Compound & Case & Method & Remark & Result \\
\hline
Cu2MgSiSe4 (010) [Pmn21]/SrTa2O6 (101) [Pnma] junction & - & r2SCAN+rVV10 & - & W_sep 0.56 J/m^2; closest atomic contact across the interface 1.94 angstrom; dipole-induced potential shift at the interface 1.41 eV \\
B in place of Si at the interface of SiO2 on Si(001), abrupt model & 0.42×10¹⁴ per cm² & r2SCAN & an idealized interface; this method failed its lab check & interfacial segregation energy (Si bulk reference) -0.32 eV \\
film of Fe (110) on bixbyite-type In2O3 (110) & - & r2SCAN+rVV10 & this method failed a lab check: a work of adhesion's change between two substrates & W_sep 2.30 J/m^2; work of adhesion (capped at twice the metal surface energy) 2.30 J/m^2; Young's contact angle 101 ° \\
TaNi3 (010) [Pmmn]/NbBO4 (110) [I41/amd] junction & - & r2SCAN+rVV10 & this method failed a lab check: work of separation & W_sep 2.24 J/m^2 \\
film of CuAu (101) on CuAlO2 (01−12) & - & r2SCAN+rVV10 & - & vertical distance across the interface 2.18 angstrom \\
LiTaO3 (11-20) [R3c]/Ni (100) [Fm-3m] junction & - & r2SCAN+rVV10 & an idealized interface; this method failed its lab check & inverse interface capacitance (electronic response only) -1.3 m²/F; ΔEOT (frozen ions) -0.5 angstrom \\
Pt (100) [Fm-3m]/ZnSe2 (100) [Pa-3] junction & - & r2SCAN+rVV10 & - & closest atomic contact across the interface 2.41 angstrom; dipole-induced potential shift at the interface 0.61 eV \\
SrS (100) [Fm-3m]/As2Se3 (010) [P21/c] interface & - & r2SCAN+rVV10 with HSE06 band edges & - & valence-band edge of SrS above that of As2Se3 0.20 eV; conduction-band edge of SrS above that of As2Se3 1.65 eV \\
ScNiGa2/diamond (111) & - & r2SCAN with HSE06 band edges & this method failed its lab check & electron Schottky barrier 4.04 eV; hole Schottky barrier 1.25 eV \\
Au(001) on NbN(110) (rock salt structure) & - & r2SCAN+rVV10 & - & vertical distance across the interface 2.01 angstrom \\
Ga2Te5 (101) [I4/m]/Ar (111) [Fm-3m] junction & - & r2SCAN+rVV10 & - & W_sep 0.09 J/m^2; closest atomic contact across the interface 3.76 angstrom; dipole-induced potential shift at the interface 0.15 eV \\
crystalline Mo3VN4 on amorphous HfO2 & - & r2SCAN & a learned potential made the glass & metal work function after separation from the dielectric 3.581 eV; work of separation with slabs frozen at the interface geometry 2.051 J/m^2 \\